r2SCAN run on CaCd2P2 in No. 164 finished: shear modulus (Hill average) = 37.36 GPa, Young's modulus (Hill average) = 93.18 GPa, elastic constant C11 = 122.7 GPa, elastic constant C12 = 41.20 GPa, elastic constant C13 = 32.83 GPa